Calculated properties

Task: estimate the r2SCAN+rVV10 with HSE06 band edges result for interstitial H in Sn2TeSe6 (C2/m) (in the growth that favours it most).
Answer: defect formation enthalpy with the Fermi energy at midgap 1.15 eV

Task: estimate the r2SCAN with HSE06 band edges result for Li on Ga's site in ZnInGaO4 (R3m).
Answer: no. of unpaired electrons for defect charge +2 0.00, no. of unpaired electrons for defect charge 0 0.00, no. of unpaired electrons for defect charge -1 1 and no. of unpaired electrons for defect charge -2 0.00

Q: What does r²SCAN give for a dilute Fe solute in β-Sn (remark: it replaces Sn)?
A: The solution energy E<sub>sol</sub> (elemental solute reference) is 1.34 eV, the volume change of the host lattice is -12.6 Å³ per solute atom and the solute magnetic moment is 3.1 μB.

Task: estimate the r2SCAN+rVV10 result for a random alloy of GaSb<sub>0.111</sub>As<sub>0.889</sub> (F-43m).
Answer: volume 23.1 Å3/atom

Task: estimate the HSE06 result for the (0001) MgSb<sub>4</sub>Te<sub>7</sub> surface (P-3m1) (top layer Te, then Sb, Te and Sb, from the bulk band edges).
Answer: E<sub>vac</sub> − E<sub>CBM</sub> 4.15 eV

Q: What does r²SCAN give for the (001) Ba<sub>3</sub>Lu<sub>2</sub>O<sub>6</sub> surface (I4/mmm) (top layer O, then Ba, from the bulk band edges)?
A: The ionization potential (IP) is 4.31 eV.

Task: estimate the r²SCAN result for a neutral F monovacancy in AgS<sub>2</sub>O<sub>6</sub>F<sub>2</sub> (P2<sub>1</sub>/c) (site 4e at 0.11 0.08 0.44, F-rich).
Answer: E<sub>f</sub> 3.08 eV

Q: What does r2SCAN+rVV10 with HSE06 band edges give for Sn replacing Bi in Bi<sub>2</sub>S<sub>6</sub>O<sub>21</sub> (P-1) (site 2i at 0.09 0.09 0.27, in the growth that favours it most) (remark: further charges may be stable)?
A: The defect formation enthalpy with the Fermi energy at midgap is 0.89 eV.

Task: estimate the HSE06 result for B replacing O in B-Ta<sub>2</sub>O<sub>5</sub> (C2/c) (site 8f at 0.11 0.45 0.97).
Answer: transition level (3+/0) above E<sub>v</sub> 4.13 eV and transition level (3+/0) below E<sub>c</sub> 0.58 eV

Q: What does HSE06 give for the H interstitial in hexagonal Al<sub>4</sub>SiC<sub>4</sub>?
A: The transition level (1+/1−) above E<sub>v</sub> is 1.22 eV and the transition level (1+/1−) below E<sub>c</sub> is 0.72 eV.

Q: What does r2SCAN+rVV10 give for 1T-TiTe2 (P-3m1)?
A: The heat of formation is -0.83 eV/atom.
Experimentally, TiTe2 (P-3m1) has a formation enthalpy of -50.9 kcal/mol.

Task: estimate the r2SCAN+rVV10 result for the (001) Bi<sub>3</sub>AsTe<sub>3</sub> surface (P2<sub>1</sub>/m) (top layer BiAsTe, then Bi, from the bulk band edges).
Answer: ionization potential (IP) 4.80 eV

Q: What does HSE06 give for N replacing O in RbOH·H<sub>2</sub>O (Cmc2<sub>1</sub>) (site 4a at 0 0.47 0.1)?
A: The donor level (1+/0) above E<sub>v</sub> is 1.63 eV, the donor level (1+/0) below E<sub>c</sub> is 4.51 eV, the acceptor level (0/1−) above E<sub>v</sub> is 2.27 eV and the acceptor level (0/1−) below E<sub>c</sub> is 3.87 eV.

Q: What does r2SCAN with HSE06 band edges give for a Sc monovacancy in ScWN<sub>3</sub> (R3c) (remark: further charges may be stable)?
A: The transition level (3+/3−) above E<sub>v</sub> is 1.45 eV and the transition level (3+/3−) below E<sub>c</sub> is 0.99 eV.

Task: estimate the r²SCAN result for the (111) surface of Mg(NO3)2 (Pa-3) (ending in 3 O over N3O3).
Answer: surface energy 0.28 J/m^2

Task: estimate the r²SCAN result for the (10-1) cryolite-type Na<sub>3</sub>GaF<sub>6</sub> surface (top layer F, then F).
Answer: surface energy 0.60 J/m^2

Q: What does r2SCAN+U on a learned potential's paths give for Ni migration by the interstitial mechanism in ilmenite NiTiO3 (R-3) (charge: 2, path: the easiest)?
A: The barrier height for migration is 2.89 eV.

Task: estimate the r²SCAN result for a complex of Li replacing Zn and Li replacing Zn in cubic ZnSe.
Answer: transition level (0/2−) above E<sub>v</sub> 0.09 eV

Task: estimate the r2SCAN on a learned potential's paths result for O migration by the vacancy mechanism in Ba4Zr3TiO12 (I4mm) (charge: -2, path: the easiest).
Answer: barrier height for migration 1.31 eV

Task: estimate the HSE06 result for Ga on Cd's site next to a vacancy of Cd in zinc-blende CdTe (F-43m).
Answer: association energy (positive means attraction) for p-type limit, E<sub>F</sub> = E<sub>v</sub> 0.23 eV, association energy (positive means attraction) for E<sub>F</sub> = E<sub>v</sub> + E<sub>g</sub>/2 0.66 eV, association energy (positive means attraction) for n-type limit, E<sub>F</sub> = E<sub>c</sub> 0.66 eV and association energy (positive means attraction) for neutral defects 1.30 eV

Q: What does r2SCAN with HSE06 band edges give for O replacing F in ZnPtF<sub>6</sub> (R-3)?
A: The emission FWHM at 300 K for hole capture in charge state -1 is 0.50 eV.

Task: estimate the r2SCAN+rVV10 result for a random alloy of Sn<sub>0.952</sub>W<sub>0.048</sub>S<sub>2</sub> (P-3m1).
Answer: heat of formation -0.51 eV/atom

Q: What does r2SCAN+rVV10 with HSE06 band edges give for Li on Hg's site in Rb2Hg3S4 (Ibam) (site 4a at 0 0 0.25, in the growth that favours it most)?
A: The defect formation energy at the valence band maximum (q = +1) is -0.15 eV and the defect formation energy at the valence band maximum (q = -1) is 1.47 eV.

Task: estimate the HSE06 result for a complex of Mg replacing Al and Be replacing Al in 2H-AlN.
Answer: association energy (positive means attraction) for p-type limit, E<sub>F</sub> = E<sub>v</sub> 0.22 eV, association energy (positive means attraction) for E<sub>F</sub> = E<sub>v</sub> + E<sub>g</sub>/2 -0.55 eV, association energy (positive means attraction) for n-type limit, E<sub>F</sub> = E<sub>c</sub> -0.55 eV and association energy (positive means attraction) for neutral defects 0.17 eV